First-principles data

CdI2-type HfS₂, Al interstitial defect (Alᵢ); DD-RSH-CAM (remark: a further charge may be stable; a lower state may be missing; this method missed its lab check); highest stable charge q: 3 e; minimum stable charge state: 0.00 e
intralayer B interstitial in free-standing monolayer 2H-WS₂; dielectric-dependent range-separated hybrid r2SCAN; highest accessible stable charge state q: 1 e; lowest stable charge state: -1 e
c-BP, substitutional O impurity at the P site (OP); DD-RSH-CAM (remark: this method missed its lab check); highest stable charge q: 1 e; minimum stable charge state: -1 e
zinc-blende InAs in F-43m, Se on As's site; DD-RSH-CAM (remark: a further charge may be stable; this method missed its lab check); highest stable charge q: 1 e; minimum stable charge state: 0.00 e
baddeleyite-type HfO₂, substitutional Al impurity at the Hf site (AlHf); r2SCAN with HSE06 band edges (remark: this method missed its lab check); highest stable charge q: 1 e; minimum stable charge state: -1 e
ZnInGaO4 in R3m, Zr on In's site; HSE (remark: a further charge may be stable; this method missed its lab check); highest stable charge q: 1 e; minimum stable charge state: 0.00 e
zinc-blende AlP in F-43m, interstitial W; r2SCAN with HSE06 band edges (remark: a lower state may be missing; a charge may not be stable); highest stable charge q: 3 e
MgO in Fm-3m, N on O's site; r2SCAN with HSE06 band edges (remark: the carriers may be the host's own; a charge may not be stable; this method missed its lab check); highest stable charge q: 2 e
ordered In₀.₁₂₅Al₀.₈₇₅N in Cm, no. 8, substitutional W impurity at the Al site (WAl), an ordered alloy, on the 4b site with 4 N neighbours at a mean 1.90 Å; r2SCAN with HSE06 band edges; highest stable charge q: 3 e
cassiterite (O₂Sn), Cl interstitial defect (Clᵢ); HSE (remark: a lower state may be missing; a further charge may be stable; this method missed its lab check); highest stable charge q: 3 e; minimum stable charge state: -1 e
wurtzite ZnO in P63mc, interstitial P; r2SCAN with HSE06 band edges (remark: a lower state may be missing; the guest may have taken a host atom's site; a further charge may be stable); highest stable charge q: 5 e
ordered Hf₀.₅Zr₀.₅O₂ in P2₁, no. 4, F interstitial defect (Fᵢ), an ordered alloy; HSE (remark: a lower state may be missing; the guest may have taken a host atom's site; the carriers may be the host's own; a charge may not be stable; this method missed its lab check); highest stable charge q: 3 e
YAG (Y3Al5O12) in Ia-3d, interstitial Mg; r2SCAN with HSE06 band edges (remark: a lower state may be missing; a further charge may be stable); highest stable charge q: 2 e; minimum stable charge state: 1 e
O₂Zr in Pca2₁, no. 29, substitutional Li impurity at the Zr site (LiZr); DD-RSH-CAM (remark: a further charge may be stable); highest stable charge q: 1 e; minimum stable charge state: -3 e
ordered GeSe₀.₇₅S₀.₂₅ in P1̄, no. 2, substitutional F impurity at the S site (FS), an ordered alloy; r2SCAN+rVV10 with HSE06 band edges (remark: this method missed its lab check); highest stable charge q: 1 e; minimum stable charge state: -1 e
h-BN in P63/mmc, interstitial Ag; r2SCAN+rVV10 with HSE06 band edges (remark: a lower state may be missing; a further charge may be stable); highest stable charge q: 1 e; minimum stable charge state: -1 e